Calculated properties

| formula | space group | system | theory | remark | result |
|---|---|---|---|---|---|
| wolframite-type MgWO4 | P2/c | - | PBEsol | doubtful | hole effective mass (harmonic mean over directions) 2.444 m_0 |
| C₁₂H₁₂N₂Te₂ | #2 | pressure: 2 GPa | rVV10 | - | hole effective mass (harmonic mean over directions) 0.860 m_0 |
| V2MoO8 | P1 | P1 order | r2SCAN | - | hole effective mass (harmonic mean over directions) 1.962 m_0 |
| Hf3ZrS7Se | P3m1 | - | TASK | - | hole effective mass (harmonic mean over directions) 0.370 m_0 |
| sodium cyanamide | #12 | +2% (001) biaxial strain | PBEsol | - | hole effective mass (harmonic mean over directions) 2.861 m_0; E_strain 2.217 meV/atom; mean in-plane stress (negative in compression) 1.407 GPa |
| CCl₃F₃Ge | #12 | - | HSE06+D3(BJ) | doubtful | hole effective mass (harmonic mean over directions) 4.592 m_0 |
| HgWF6 | R-3m | - | r2SCAN | - | hole effective mass (harmonic mean over directions) 2.031 m_0 |
| SrIn₂As₂ | #166 | at the lattice parameters of SrAl₂As₂ | PBEsol | doubtful: the gap is so narrow that the bands may be inverted | hole effective mass (harmonic mean over directions) 0.067 m_0 |
| MnTiF6 | Fm-3m | -1.5% biaxial strain in the (111) plane, other dimensions held | PBEsol | doubtful | hole effective mass (harmonic mean over directions) 1.320 m_0; E_strain 4.970 meV/atom |
| C₃H₁₂AlN | #160 | at the lattice parameters of C₃H₁₂GaN | r2SCAN+D3(BJ) | doubtful | hole effective mass (harmonic mean over directions) 3.420 m_0 |
| K₂LiScBr₆ | #124 | - | LDA | doubtful | hole effective mass (harmonic mean over directions) 3.822 m_0 |
| boron monoselenide | #166 | pressure: 1 GPa | PBEsol+D3 | - | hole effective mass (harmonic mean over directions) 0.529 m_0 |
| SnPt₂S₃Se₃ | #156 | -2.4% biaxial (0001) strain at constant perpendicular cell length | rVV10 | doubtful: the gap is so narrow that the bands may be inverted | hole effective mass (harmonic mean over directions) 0.607 m_0 |
| Ga₄In₃N₇ | #160 | - | PBEsol | - | hole effective mass (harmonic mean over directions) 0.648 m_0 |
| SrPdP₆ | #12 | - | GLLB-SC | doubtful | hole effective mass (harmonic mean over directions) 0.280 m_0 |
| CsAu₂Br₃ | #63 | - | PBEsol | - | hole effective mass (harmonic mean over directions) 0.903 m_0 |
| Sr₃Ta₂O₈ | #166 | - | r2SCAN | doubtful | hole effective mass (harmonic mean over directions) 2.235 m_0 |
| C₆H₁₄N₂Te₁₀ | #2 | - | PBEsol | doubtful | hole effective mass (harmonic mean over directions) 1.213 m_0 |
| BaCuBiS₃ | #11 | uniaxially strained by +1.5% along [010], zero transverse strain | PBEsol | doubtful | hole effective mass (harmonic mean over directions) 1.516 m_0 |
| In₃GaAl₆As₆Sb₄ | #5 | -1% uniaxial strain parallel to [100] | r2SCAN | - | hole effective mass (harmonic mean over directions) 0.178 m_0; E_strain 0.537 meV/atom; tension-positive uniaxial stress -0.623 GPa |
| SrO₃ | #113 | - | r2SCAN | - | hole effective mass (harmonic mean over directions) 2.000 m_0; G_Hill 46.65 GPa; Hill Young's modulus E_H 117.8 GPa; C11 142.2 GPa; C12 82.41 GPa |
| RbKLiAs | #11 | - | HSE06 | doubtful | hole effective mass (harmonic mean over directions) 3.217 m_0 |
| Na₂Li₂MgZnTe₄ | #8 | +2.4% uniaxial strain parallel to [010] | r2SCAN+rVV10 | - | hole effective mass (harmonic mean over directions) 0.574 m_0; E_strain 2.154 meV/atom; tension-positive uniaxial stress 1.068 GPa |
| wurtzite-derived zinc silicon nitride | - | - | PBEsol | - | hole effective mass (harmonic mean over directions) 1.185 m_0 |
| CsRb₂Ag₃As₂ | #166 | - | PBEsol | doubtful | hole effective mass (harmonic mean over directions) 0.576 m_0 |
| SiH₈ | #119 | pressure: 0.5 GPa | vdW-DF-C09 | - | hole effective mass (harmonic mean over directions) 3.024 m_0 |
| Ge4Se3Te | Pm | +1.6% uniaxial strain along [010], other dimensions held | rSCAN | - | hole effective mass (harmonic mean over directions) 0.412 m_0 |
| Al7PAs2Sb4 | R3m | at 4 GPa | r2SCAN | - | hole effective mass (harmonic mean over directions) 0.301 m_0 |
| C₂₂H₁₂O₂ | #1 | - | mTASK | - | hole effective mass (harmonic mean over directions) 4.521 m_0 |
| ZnLuAlSe₄ | #82 | - | BEEF-vdW | - | hole effective mass (harmonic mean over directions) 1.658 m_0 |
| XeF₃ | #14 | - | rVV10 | doubtful | hole effective mass (harmonic mean over directions) 5.580 m_0 |
| Cs2Pt4SeS5 | Cm | - | PBEsol | doubtful: two programs disagree under PBEsol | hole effective mass (harmonic mean over directions) 1.273 m_0 |